Computed values

According to r2SCAN+rVV10, monoclinic (P21/c) Hf0.5Zr0.5O2 with Ge on 6.25% of the cation sites (stress-free, one quasi-random Hf15Zr15Ge2O64 cell) (remark: not checked against measurements) has a Hill bulk modulus of 212 GPa and a Hill shear modulus of 91 GPa.
According to RPBE, epitaxial Ag strained to the in-plane lattice of Pd(110) (remark: the same calculation in r2SCAN+rVV10 missed its lab check on wetting; the program warned about an electronic state; the slab's magnetism may be an artefact) has an energy per atom to add monolayer 1 from the unstrained bulk metal (negative if it wets) of -0.45 eV, an energy per atom to add monolayer 2 from the unstrained bulk metal of -0.02 eV, an energy per atom to add monolayer 3 from the unstrained bulk metal of 0.01 eV, a change in surface energy from the first monolayer, against the bulk metal of -0.65 J/m², a binding energy per atom of the first monolayer against free atoms (positive if bound) of 2.47 eV and an energy per atom to bury the first monolayer under the substrate's top layer of 0.36 eV.